DFT results

intermetallic Pd12Cu3Sn in P4/mmm | r2SCAN meta-GGA | Pd 4d PDOS per atom integrated over occupied states: 9.3 | centroid of the occupied Pd 4d PDOS (EF = 0): -2.66 eV | Cu 3d PDOS per atom integrated over occupied states: 9.8 | centroid of the occupied Cu 3d PDOS (EF = 0): -2.06 eV | Sn 5s PDOS per atom integrated over occupied states: 1.3 | centroid of the occupied Sn 5s PDOS (EF = 0): -8.07 eV
intermetallic Pd4AgSn in C2/m | r2SCAN meta-GGA | elastic shear modulus: 39.8 GPa | Young's modulus of elasticity: 110 GPa | Poisson's ratio: 0.38 | density: 11.3 g/cm^3 | incompressibility K: 154 GPa | A^U: 1.6
intermetallic SmMn4Al8 in I4/mmm | r2SCAN meta-GGA | elastic shear modulus: 80.2 GPa | Young's modulus of elasticity: 187 GPa | Poisson's ratio: 0.17 | density: 4.77 g/cm^3 | incompressibility K: 94.1 GPa | A^U: 0.12
LaMgCd2 in Fm-3m | r2SCAN meta-GGA | Fermi-level DOS projected onto La 5d orbitals (per eV per La atom): 0.76 | Fermi-level DOS projected onto La 4f orbitals (per eV per La atom): 0.12 | Fermi-level DOS projected onto Cd 4d orbitals (per eV per Cd atom): 0.008
niobium copper phosphide (NbCuP2) in Pnma | r2SCAN meta-GGA | unscreened plasma energy of the conduction electrons: 3.19 eV | lowest of the three principal unscreened plasma energies: 2.98 eV | lowest plasmon excitation energy: 20.49 eV | αs (opaque sample): 46 % | T_vis of a 10 nm film: 22 % | bandwidth of hyperbolic dispersion: 0.00 eV
zirconium palladium antimonide (Zr2Pd9Sb) in P4/mmm | r2SCAN meta-GGA | elastic shear modulus: 72.4 GPa | Young's modulus of elasticity: 191 GPa | Poisson's ratio: 0.32 | density: 10.9 g/cm^3 | incompressibility K: 175 GPa | A^U: 0.16
rubidium lanthanum neptunium telluride (Rb2LaNpTe4) in P2/m | r2SCAN+rVV10 | VB1–VB2 splitting in the spin channel of the VBM: 0.08 eV
C12H8Br2CoN4 in Pnnm | r2SCAN+rVV10 | density: 2.09 g/cm^3